Calculated properties

HSE06 hybrid DFT gives a native O interstitial (O_i) in hafnium(IV) oxide (Pca21, orthorhombic) (charge +1, spin 1/2, about C1 symmetry, nucleus: O with 4 Hf at 2.13 to 2.30 Å, 2.54 Å from the atom with the most spin) (remark: this charge is never the stable one; the electron may be partly the host's own) a p-projected spin magnetization within the atom's PAW sphere of 0.013 electrons.

HSE06 hybrid DFT predicts that N on O's site next to interstitial H in monoclinic ZrO2 (P21/c) (charge +1, spin 1/2, on the O site with 3 Zr at a mean 2.09 Å, about C1 symmetry, nucleus: O with 3 Zr at 2.06 to 2.16 Å, 2.64 Å from the atom with the most spin) (remark: this charge is never the stable one) has a p-projected spin magnetization within the atom's PAW sphere of 0.071 electrons.

HSE06 hybrid DFT predicts that a vacant O site neighboring N substituting for O (VO–NO) in rutile tin(IV) oxide (P42/mnm, tetragonal) (charge +2, spin 1/2, about C2v symmetry, nucleus: N with 3 Sn at 2.07 to 2.25 Å, part of the defect and with the most spin) has a p-projected spin magnetization within the atom's PAW sphere of 0.604 electrons.

HSE06 hybrid DFT gives an O interstitial neighboring a vacant Si site (O_i–Va_Si) in β-trisilicon tetranitride (charge +3, spin 1/2, about C1 symmetry, nucleus: N with 2 N at 1.35 to 1.36 Å and 1 O at 1.37 Å, part of the defect and with the most spin) a p-projected spin magnetization within the atom's PAW sphere of 0.356 electrons.